Crystal; System; Theory; Remark; Result
pristine (0001) facet of α-phase Al2O3; "surface Al atom (bonded to 3 O, and to C of the adsorbate; 0.5 Å above the adsorbate-free surface's top heavy atom) beside reacted ZnEt2 (split into C2H5Zn (on O) and C2H5 (on Al)), adsorbate coverage of 0.73 per nm²"; HSE06 ΔSCF on r2SCAN+rVV10 geometries; "its lab check passed, but had no case like this; its calibration, in a metal, may not carry over; other products may be lower"; core-level Al 2p3/2 binding energy (from the vacuum level of the adsorbate-free surface, calibrated to one measured line) 77.19 eV
clean AlN(10-10); "surface Al atom (bonded to 3 N, and to F of the adsorbate; 0.1 Å above the adsorbate-free surface's top heavy atom) beside reacted HF (split into F (on Al) and H (on N)), adsorbate coverage of 1.08 per nm²"; r2SCAN ΔSCF on r2SCAN+rVV10 geometries; "its lab check passed, but had no case like this; its calibration, in a metal, may not carry over; other products may be lower"; core-level Al 2p3/2 binding energy (from the vacuum level of the adsorbate-free surface, calibrated to one measured line) 78.19 eV
clean RuAl(110); "surface Al atom (bonded to 6 Ru and 4 Al, and to Cl of the adsorbate; 0.1 Å below the adsorbate-free surface's top heavy atom; one of 2 alike) beside reacted InCl3 (split into ClIn (on Ru) and 2 × Cl (on Al and Ru)), adsorbate coverage of 1.00 per nm²"; r2SCAN ΔSCF on r2SCAN+rVV10 geometries; "its lab check passed, but had no case like this; its calibration, in a metal, may not carry over; other products may be lower"; core-level Al 2p3/2 binding energy (from the Fermi level, calibrated to one measured line) 72.28 eV
bare NiAl(110); "surface Al atom (bonded to 6 Ni and 4 Al, and to B of the adsorbate; level with the adsorbate-free surface's top heavy atom; one of 2 alike) beside reacted B2H6 (split into B2H5 (on Al and Ni) and H (on Ni)), coverage 1.08 per nm²"; PBEsol ΔSCF on r2SCAN+rVV10 geometries; "its lab check passed, but had no case like this; its calibration, in a metal, may not carry over; other products may be lower"; core-level Al 2p3/2 binding energy (from the Fermi level, calibrated to one measured line) 72.72 eV